Simulation summary

r²SCAN+rVV10 run on alpha-cristobalite SiO2 (101) surface carrying 4.9 × 10¹⁴ single silanols/cm², loss peak (mostly the bend of OH bonded to Si) in the infrared difference spectrum (after less before, reacting groups only, field normal to the surface, 20 cm-1 line width) of the step Ta-O-H* + HfCl4 → Ta-O-HfCl3* + HCl (earlier: TaCl5 binds at O-H and loses Cl as HCl, then H2O replaces the grafted group's Cl with OH, releasing HCl (four times)), 1.6 nm² supercell (remark: not checked against measurements; the product may have lower forms) finished: infrared (IR) absorption intensity lost per simulation cell, as for one line of the same height = 40 km/mol